| Formula | Space group | Theory | Result |
|---|---|---|---|
| K2Sn(SO4)2 | R-3m | r2SCAN | energy above hull 38 meV/atom; cohesive energy 4.36 eV/atom; density 3.61 g/cm³; formation energy with spin-orbit coupling -1.777 eV/atom |
| La4Ni2Ag | Cmcm | r2SCAN | volume 28.2 Å³/atom |
| Pt$_{4}$Cu$_{3}$ | R3 | r2SCAN | bulk modulus 222 GPa |
| K3LaBi2S6 | C2/m | r²SCAN shifted to the HSE06 gap with spin–orbit coupling | calculated onset above band gap 0.18 eV; onset of direct absorption at 10 per μm 2.69 eV; direct absorption at 589 nm 0.00 per μm; efficiency of an ideal solar cell 0.5 μm thick by direct absorption 11.3 % |